Calculated properties

compound & space group & case & functional & remark & result \\
\hline
monoclinic ZrO$_{2}$ & - & point defect $\mathrm{Be_{Zr}}$, charge -1, spin 1/2, about C1 symmetry, nucleus: O with 3 Zr at 2.10 to 2.20 Å and 1 O at 2.19 Å, 2.19 Å from the atom with the most spin & r2SCAN on HSE06 geometries & this charge is never the stable one; in a test radical the isotropic part was over 25% off the all-electron value & isotropic hyperfine interaction with the oxygen-17 nucleus -68.0 MHz; electron–nuclear dipolar coupling constant T for ¹⁷O (A∥ = A$_{iso}$ + 2T) -52.5 MHz \\
corundum (Al$_{2}$O$_{3}$) & - & point defect $\mathrm{Rh_{i}}$, charge 0, spin 1/2, about C1 symmetry, nucleus: O with 3 Al at 1.82 to 1.93 Å and 1 Rh at 2.03 Å, 2.03 Å from the atom with the most spin & HSE06 & - & isotropic hyperfine interaction with the oxygen-17 nucleus -31.0 MHz; electron–nuclear dipolar coupling constant T for ¹⁷O (A∥ = A$_{iso}$ + 2T) -9.82 MHz; ¹⁷O quadrupolar coupling constant C$_{Q}$ -2.75 MHz; η 0.36; ∫(ρ↑ − ρ↓) dV over the atom's Voronoi cell 0.050 electrons; atomic s spin population ρ$_{s}$ (PAW sphere) 0.004 electrons \\
bixbyite In$_{2}$O$_{3}$ & Ia-3 & $\mathrm{Mo_{In}}$-$\mathrm{Al_{In}}$ complex, charge +2, spin 1/2, on the In site with 6 O at a mean 2.18 Å and the In site with 6 O at a mean 2.19 Å, about C1 symmetry, nucleus: O with 1 Mo at 1.94 Å and 3 In at 2.28 to 2.38 Å, 1.94 Å from the atom with the most spin & HSE06 & - & isotropic hyperfine interaction with the oxygen-17 nucleus -1.78 MHz; electron–nuclear dipolar coupling constant T for ¹⁷O (A∥ = A$_{iso}$ + 2T) -7.61 MHz; ¹⁷O quadrupolar coupling constant C$_{Q}$ 2.43 MHz; η 0.28; ∫(ρ↑ − ρ↓) dV over the atom's Voronoi cell 0.047 electrons; spin-up minus spin-down p occupation in the atom's PAW sphere 0.020 electrons \\
HfZrO4 & Pc & Sr on Hf's site next to W on Hf's site, polar orthorhombic phase, Hf and Zr in alternate (001) planes, charge +1, spin 1/2, about C1 symmetry, nucleus: O with 1 O at 2.08 Å, 2 Zr at 2.20 to 2.33 Å and 2 Hf at 2.21 to 2.24 Å, 2.08 Å from the atom with the most spin & DD-PBE0 on HSE06 geometries & this charge is never the stable one & isotropic hyperfine interaction with the oxygen-17 nucleus -69.5 MHz; electron–nuclear dipolar coupling constant T for ¹⁷O (A∥ = A$_{iso}$ + 2T) -58.8 MHz; ¹⁷O quadrupolar coupling constant C$_{Q}$ -5.40 MHz; ∫(ρ↑ − ρ↓) dV over the atom's Voronoi cell 0.357 electrons \\
monoclinic HfO$_{2}$ & - & $\mathrm{Sn_{Hf}}$-$\mathrm{Lu_{Hf}}$ complex, charge +1, spin 1, about C1 symmetry, nucleus: O with 1 Sn at 2.01 Å, 1 Hf at 2.10 Å, 1 O at 2.26 Å and 1 Lu at 2.38 Å, 2.98 Å from the atom with the most spin & HSE06 & - & isotropic hyperfine interaction with the oxygen-17 nucleus -19.9 MHz; electron–nuclear dipolar coupling constant T for ¹⁷O (A∥ = A$_{iso}$ + 2T) -28.0 MHz; ¹⁷O quadrupolar coupling constant C$_{Q}$ 6.44 MHz; η 0.81; ∫(ρ↑ − ρ↓) dV over the atom's Voronoi cell 0.354 electrons; atomic s spin population ρ$_{s}$ (PAW sphere) 0.008 electrons \\